First-principles data

PBEsol+DMFT run on NiPSe [Pmn21] finished: largest screened d-shell local moment in the paramagnetic phase = 0.109 μB, instantaneous d-shell moment (maximum over sites) = 1.056 μB, m*/m_band = 1.209
PBEsol+DMFT run on AlTi3 [Fmmm] finished: largest screened d-shell local moment in the paramagnetic phase = 0.221 μB, instantaneous d-shell moment (maximum over sites) = 1.670 μB, m*/m_band = 1.216
PBEsol+DMFT run on FeAlSc6O2 [Fm-3m] finished: largest screened d-shell local moment in the paramagnetic phase = 2.477 μB, instantaneous d-shell moment (maximum over sites) = 2.722 μB
PBEsol+DMFT run on NiZnScY [F-43m] finished: largest screened d-shell local moment in the paramagnetic phase = 0.078 μB, instantaneous d-shell moment (maximum over sites) = 1.025 μB, m*/m_band = 1.128
PBEsol+DMFT run on Ru2CaP2 [I4/mmm] finished: largest screened d-shell local moment in the paramagnetic phase = 0.034 μB, instantaneous d-shell moment (maximum over sites) = 1.413 μB, m*/m_band = 1.073
PBEsol+DMFT run on Ta2Ti2GeSi [P4mm] finished: largest screened d-shell local moment in the paramagnetic phase = 0.214 μB, instantaneous d-shell moment (maximum over sites) = 1.649 μB, m*/m_band = 1.188
PBEsol+DMFT run on Co4N [Pm-3m] finished: largest screened d-shell local moment in the paramagnetic phase = 1.722 μB, instantaneous d-shell moment (maximum over sites) = 1.914 μB
PBEsol+DMFT run on TaTiMg [P4/nmm] finished: largest screened d-shell local moment in the paramagnetic phase = 0.189 μB, instantaneous d-shell moment (maximum over sites) = 1.683 μB, m*/m_band = 1.119
PBEsol+DMFT run on Ti3ZrHf2N6 [C2/m], under 12 GPa finished: largest screened d-shell local moment in the paramagnetic phase = 0.107 μB, instantaneous d-shell moment (maximum over sites) = 1.433 μB, m*/m_band = 1.135
PBEsol+DMFT run on HfZrMo2 [P4/mmm] finished: largest screened d-shell local moment in the paramagnetic phase = 0.277 μB, instantaneous d-shell moment (maximum over sites) = 1.809 μB, m*/m_band = 1.146
PBEsol+DMFT run on Ir3Mo [Pm-3m] finished: largest screened d-shell local moment in the paramagnetic phase = 0.210 μB, instantaneous d-shell moment (maximum over sites) = 1.775 μB, m*/m_band = 1.095
PBEsol+DMFT run on WNiO4 [P2/c] (remark: not the ground state) finished: largest screened d-shell local moment in the paramagnetic phase = 1.852 μB, instantaneous d-shell moment (maximum over sites) = 1.896 μB
PBEsol+DMFT run on Ti6HfNb2In3 [Cmmm] finished: largest screened d-shell local moment in the paramagnetic phase = 0.196 μB, instantaneous d-shell moment (maximum over sites) = 1.739 μB, m*/m_band = 1.160
PBEsol+DMFT run on Cu8Co [I4/mmm], constrained to the CoNi8 lattice finished: largest screened d-shell local moment in the paramagnetic phase = 0.912 μB, instantaneous d-shell moment (maximum over sites) = 1.540 μB, m*/m_band = 2.026
PBEsol+DMFT run on Ag2RuSc3 [P4/mmm], under uniaxial strain of -1% in the [001] direction finished: largest screened d-shell local moment in the paramagnetic phase = 0.047 μB, instantaneous d-shell moment (maximum over sites) = 1.433 μB, m*/m_band = 1.012
PBEsol+DMFT run on RhNaTe2 [R-3m] finished: largest screened d-shell local moment in the paramagnetic phase = 0.000 μB, instantaneous d-shell moment (maximum over sites) = 1.132 μB